Simulation summary

## monoclinic TaCrMo4 in P2/m
PET-OMat-S (machine-learned potential) results
atomic volume: 16 Å3/atom